{"formula": "AlMe3 adsorbed on amorphous InGaZnO4 with 6.9 OH per nm²", "case": "non-dissociative adsorption, θ = 0.86 nm⁻²", "xc": "r²SCAN+rVV10", "remark": "one small patch, and a learned potential made the glass; the surface is metastable, as it has a lower form; at best metastable, as a reacted form is lower in r2SCAN+rVV10", "deformation energy of the surface [eV]": 0.26, "deformation energy of the adsorbate [eV]": 0.38, "interaction energy of the deformed adsorbate and surface [eV]": -2.49, "nonlocal dispersion term of the adsorption energy [eV]": -0.29}
{"formula": "theta-Al2O3", "case": "vacancy-H pair (V_Al–H_i), minimum-energy configuration at every charge state", "xc": "HSE06", "remark": "the supercell may bias an open shell's anisotropy; not checked against measurements", "change in formation energy at a hydrostatic volume change of -1.5% (charge 0) [meV]": -16, "change in formation energy at a hydrostatic volume change of +1.5% (charge 0) [meV]": 3, "change in formation energy at -2% biaxial strain in the (001) plane (charge 0) [meV]": -206, "change in formation energy at +2% biaxial strain in the (001) plane (charge 0) [meV]": 168, "change in formation energy at -1% strain under uniaxial stress along [100] (charge 0) [meV]": 26, "change in formation energy at +1% strain under uniaxial stress along [100] (charge 0) [meV]": -22}
{"formula": "amorphous SiO2 surface bearing 4.1 OH groups per nm²", "case": "pentakis(dimethylamido)tantalum adsorbed on a full inhibitor layer of (dimethylamino)trimethylsilane (bound by SiMe3(NMe2) + H* → SiC3H9* + C2H7N; 2.8 per nm²), 1.45 nm² supercell", "xc": "r²SCAN+rVV10", "remark": "not checked against measurements; one patch of a glass that a learned potential made; the slab has a lower form", "molecular adsorption energy (negative if bound) [eV]": -0.66}
{"formula": "boron-doped wurtzite Al0.75Sc0.25N (8.33% of cation sites)", "case": "(0001) film, equibiaxial strain +3%, one SQS realization (Al32Sc12B4N48), single polarization domain", "xc": "PBEsol", "remark": "the same calculation in r2SCAN+rVV10 missed its lab check", "piezoelectric constant d33,f of a clamped film (along its normal) [pm/V]": 23.02}
{"formula": "H_i defect in amorphous In-Zn oxide, cation ratio In:Zn = 1:3", "case": "average over samples", "xc": "HSE06 + transition-state theory with r²SCAN prefactors", "remark": "a learned potential made the glass; the activation energy is too high, to judge by measurements", "log10 of the defect's diffusivity in cm²/s (charge +1, at 100 °C)": -19.0, "log10 of the defect's diffusivity in cm²/s (charge +1, at 200 °C)": -15.2, "log10 of the defect's diffusivity in cm²/s (charge +1, at 300 °C)": -12.7, "log10 of the defect's diffusivity in cm²/s (charge +1, at 400 °C)": -11.0}
{"formula": "single Al atom on freestanding pristine monolayer 1T-HfS2", "case": "at the saddle point for penetration through the sheet", "xc": "r²SCAN+rVV10", "remark": "the spin state depends on the k-mesh", "Hirshfeld moment of Al [μB]": 0.01, "net spin moment [μB]": 1}
{"formula": "In-Ga-O in the amorphous phase (In:Ga at. ratio 1:5)", "case": "Ga atom (bonded to 4 O; 3.93 Å from the defect) at interstitial H (charge -1; as a hydroxyl; nearest metals Ga at 2.6 Å, Ga at 2.6 Å, Ga at 2.7 Å, Ga at 2.8 Å and Ga at 2.8 Å)", "xc": "r2SCAN", "remark": "such values missed their lab check; a learned potential made the glass; metals trap two of the electrons, and in HSE06 such forms are almost never as stable as charge +1; includes a lasting rearrangement of the glass", "quadrupole coupling C_Q of ⁷¹Ga [MHz]": -15.3, "field-gradient asymmetry η": 0.69}
{"formula": "freestanding (111)-oriented HfO2 thin film 5 cation layers thick, cut from the ferroelectric orthorhombic Pca2_1 phase", "case": "polar along c, each face carrying 1 HCl per 45 Å² surface cell", "xc": "r²SCAN+rVV10", "remark": "not checked against measurements", "mean bond length of OH bound to 2 cations (at the polarization's positive face) [Å]": 2.17, "mean Bader charge of OH bound to 2 cations (at the polarization's positive face) [e]": -0.72}
{"formula": "bare Ru(0001) slab", "case": "Al atom (bonded to 3 N, and to 3 Ru of the surface) of intact adsorbed Al(NMe2)3, θ = 0.99 nm⁻²", "xc": "r²SCAN on r²SCAN+rVV10 geometries", "Bader charge of Al (ground state) [e]": 2.31, "Bader charge of Al (with the core hole, counting its charge) [e]": 2.02, "adsorbate's gain of Bader electrons with the core hole (which overstates the charge transfer)": 1.15}
{"formula": "cyclo[C(CH2)CHCHCHCHCH]_ads → cyclo[C(CH)CHCHCHCHCH]_ads + H_ads at the molybdenum (110) surface", "xc": "rev-vdW-DF2", "remark": "not checked against measurements", "reaction energy (each species adsorbed separately) [eV]": -0.13}
{"formula": "clean C54-TiSi2(001)", "case": "reaction Hf(NEtMe)4 → Hf(NEtMe)3* + NEtMe* (with further changes of bonds; Hf(NEtMe)4 = tetrakis(ethylmethylamido)hafnium), 1.57 nm² supercell", "xc": "r²SCAN+rVV10", "remark": "this method missed its lab check on barriers; includes a rearrangement of the surface; other bonds change too; the saddle may be that of another motion; the slab has a lower form", "activation barrier (from the adsorbed state) [eV]": 0.56}
{"formula": "Si", "case": "Zn-O pair (Zn_Si–O_i), charge -1, spin 1/2, about Cs symmetry, nucleus: Si with 4 Si at 2.36 to 2.37 Å, 3.87 Å from the atom with the most spin, mean of 2 alike", "xc": "r²SCAN on HSE06 geometries", "remark": "the isotropic part lacks core polarization", "isotropic ²⁹Si hyperfine coupling a [MHz]": -23.6, "axial ²⁹Si hyperfine coupling b (A∥ = a + 2b) [MHz]": -3.44}
{"formula": "polar orthorhombic (Pca21) Hf0.5Zr0.5O2 with Gd on 3.12% of the cation sites and F on 1.56% of the anion sites", "case": "stress-free, one quasi-random Zr16Hf15GdO63F cell, uniform polarization reversal through the tetragonal structure", "xc": "r2SCAN", "remark": "the same calculation in r2SCAN+rVV10 missed its lab check; real films switch at far lower fields", "intrinsic coercive field from the path's steepest slope (forward) [MV/cm]": 12.7, "intrinsic coercive field from the path's steepest slope (backward) [MV/cm]": 13.2}
{"formula": "unimolecular decomposition InF3(CO)⁻ → F⁻ + InF2(CO) in vacuum", "xc": "ωB97M-V//ωB97X-D3(BJ)", "remark": "not checked against measurements; the ion is at best metastable", "dissociation energy at 0 K [eV]": 3.21}
{"formula": "oxidation of the Ge–Ge bond in the Ge model cluster GeH(GeH3)(OH)-GeH3 by aqueous H2O2", "case": "microsolvated by 3 additional H2O, c(etchant) = 1 mol/L, oxidation in multiple steps", "xc": "ωB97M-V/C-PCM//B3LYP-D4", "remark": "this method missed its lab check", "Gibbs energy of the reactant complex relative to the separated reactants (25 °C) [kJ/mol]": 23.3, "Gibbs energy of the first transition state relative to the separated reactants (Ge-O forms and 2 H transfers, 25 °C) [kJ/mol]": 111.3, "Gibbs energy of the intermediate relative to the separated reactants (adduct, 25 °C) [kJ/mol]": 105.4, "Gibbs energy of the second transition state relative to the separated reactants (Ge-O forms, Ge-Ge breaks and O-O breaks, 25 °C) [kJ/mol]": 153.0, "Gibbs energy of the product complex relative to the separated reactants (25 °C) [kJ/mol]": -353.2}
{"formula": "intermediate that forms as the OH⁻ ion splits the Ge–Si bond of an aqueous GeH2(SiH3)-SiH3 cluster used to model SiGe", "case": "3 further explicit waters, etchant at 1 mol/L, direct path with no adduct; at this point: with the bond broken and a new group on the center", "xc": "B3LYP-D4/C-PCM", "Ge-Si distance (bond to the leaving group) [Å]": 4.175, "Ge-O distance (new bond) [Å]": 1.838, "angle between the new bond and the bond to the leaving group [degrees]": 49}